Simulation summary

Calculations on hexagonal Ti2AgNiAl2 in P-6m2, No. 187 with PBEsol yield a C33 of 174.6 GPa, a C44 of 45.23 GPa, an orientationally averaged unscreened plasma frequency of 4.143 eV, an ab-plane unscreened plasma frequency of 2.277 eV, an intraband plasma energy for polarisation parallel to the c axis of 6.413 eV and a ρ_0λ averaged over transport directions of 9.964 10⁻¹⁶ Ω m².